Simulation summary

- bare Mo(110) versus hydroxylated wurtzite ZnO(0001), with 5.6 bridging OH per nm², initial uptake of MoF6 with no inhibitor, precursor at 10 Pa: transition-state theory on optB88-vdW//r²SCAN+rVV10 (no better than guessing on published processes) (remark: r2SCAN+rVV10 missed its lab check on sticking probabilities; first steps on ideal surfaces, not a film's selectivity; this approach missed its lab check on selectivity; uptake on Mo(110) may be too high; uptake on ZnO may be too high) log10(R_Mo(110)/R_ZnO) for uptake at 250 °C 0.0, log10(R_Mo(110)/R_ZnO) for uptake at 400 °C 0.0, log10(R_Mo(110)/R_ZnO) for uptake at 550 °C 0.0